Calculated properties

Calculations on Sb4SSe3Te2 in R3m with DFT (LDA) yield a CBM effective mass of 0.20 m_0.
Calculations on Ba2H5Ir in I4mm with SOGGA (remark: doubtful) yield a CBM effective mass of 0.87 m_0.
Calculations on Mg4Te5Zn in R3m with DFT-PBEsol yield a CBM effective mass of 0.15 m_0.
With vdW-DF2, we obtain for AsRb3Se4 in I-43m a CBM effective mass of 0.80 m_0.
With GAM, we obtain for CuC4N3 in Ima2 (remark: doubtful) a CBM effective mass of 2.25 m_0.
With mTASK, we obtain for Be2HgMgSe4 in I-4 a CBM effective mass of 0.26 m_0.
Calculations on rock-salt CsF in Fm-3m (+0.75% biaxial strain in the (001) plane) with DFT-r2SCAN yield a CBM effective mass of 0.42 m_0.
With DFT-HSE06, we obtain for Ge2Si2Sn in Cm a CBM effective mass of 0.24 m_0.
With HISS, we obtain for AlIn4P2Sb3 in R3m a CBM effective mass of 0.07 m_0.
With r²SCAN+D4, we obtain for SSbSe2Zn in P-1 a CBM effective mass of 0.14 m_0.
With DFT-PBEsol, we obtain for As2Be2KLi in P-3m1 a CBM effective mass of 0.44 m_0.
With HISS, we obtain for BiPb2SbSe5 in Cm a CBM effective mass of 0.21 m_0.
Calculations on Cd2KNa2RbTe4 in C222 with DFT-r2SCAN yield a CBM effective mass of 0.19 m_0.
With r²SCAN+D3(BJ)-ATM, we obtain for AlCdInSeTe3 in P1 a CBM effective mass of 0.18 m_0.
Calculations on Al2In2S3Te3 in Cm with BEEF-vdW yield a CBM effective mass of 0.73 m_0.
Calculations on HfPtS6Zr in P3m1 with r²SCAN+rVV10 yield a CBM effective mass of 0.64 m_0.
With DFT-PBEsol, we obtain for GaLaSe2 in Pmc2_1 a CBM effective mass of 0.49 m_0.
Calculations on CaCs2O2 in P-3m1 with DFT-PBEsol yield a CBM effective mass of 0.44 m_0.
With optPBE-vdW, we obtain for Cd5PbS6 in R3 a CBM effective mass of 0.26 m_0.
Calculations on K3RbSeTe in R3m with mBEEF yield a CBM effective mass of 0.36 m_0.
With M11-L, we obtain for AlAsBa2O6 in Fm-3m a CBM effective mass of 0.20 m_0.
With DFT-HSE06, we obtain for Ga5Al2P4As3 in R3m a CBM effective mass of 0.36 m_0.
With DFT-PBEsol, we obtain for AsBa2PZn in Ima2 a CBM effective mass of 0.39 m_0.
With DFT-PBEsol, we obtain for HfN2O4Sc2Zr in C2 a CBM effective mass of 0.57 m_0.